Formula  Case  Functional  Remark  Ti 2p3/2 BE shift from the substrate signal [eV]
clean (100) surface of TiN  surface Ti atom (bonded to 5 N, and to Cl of the adsorbate; level with the adsorbate-free surface's top heavy atom) beside the adsorbed product of the step SiMe3Cl → SiMe3* + Cl*, adsorbed at a surface density of 0.86 × 10¹⁴ per cm²  RPBE ΔSCF on r2SCAN+rVV10 geometries  its lab check passed, but had no case like this; the product may have lower forms  0.36